Calculated properties

When the NaInSe₂(11-20) surface (space group R-3m) (6.0 Å slab) is calculated with LAK, the E_vac − E_CBM is 3.44 eV.
We ran HSE06 on the SnGe₂(110) surface (space group Imma) (6.0 Å thick hydrogen-passivated film) and found that its E_vac − E_CBM is 2.80 eV.
We ran r2SCAN on the (010) surface of Cs2Cd2OSe2 (space group C2/m) (4.3 Å film) and found that its E_vac − E_CBM is 1.17 eV.
We ran HLE16 on the Li₃CuCl₄(11-20) surface (space group R3m) (9.5 Å slab) and found that its E_vac − E_CBM is 2.46 eV.
When the Ba₄As₂O(100) surface (space group I4mm) (12.6 Å slab) is calculated with SCAN+rVV10, the E_vac − E_CBM is 2.23 eV.
We ran r²SCAN+rVV10 on the V(Mo)× defect in a sheet of CoTeMoO₆ (36 atoms/cell) (remark: not the ground state; doubtful) and found that its E_vac − E_CBM is 4.89 eV.
When the titanium dioxide(001) surface (space group Pnma) (13.6 Å slab) is calculated with PBEsol, the E_vac − E_CBM is 3.97 eV. Measurements on TiO2 (phase not stated) find an electron affinity of 4.2 eV (approximate, solar cell photoanode).
We ran HISS on the CdCo₂F₆(10-11) surface (space group P-31m) (13.2 Å slab) and found that its E_vac − E_CBM is 3.45 eV.
When the hafnium silicate(110) surface (space group I4₁/amd) (4.6 Å slab) is calculated with r2SCAN, the E_vac − E_CBM is 3.61 eV.
We ran HSE06 on a (010) slab of Ag₂SnSe₃ (thickness ≈ 13 Å, indexed as {110} in the underlying cubic cell) (remark: doubtful) and found that its E_vac − E_CBM is 5.04 eV.
We ran HSE06 on the SrScCuTe₃(110) surface (space group Cmcm) (4.0 Å slab) and found that its E_vac − E_CBM is 3.45 eV.
When the HfTeH₂(11-20) surface (space group R3m) (10.6 Å slab) is calculated with sX-LDA, the E_vac − E_CBM is 3.98 eV.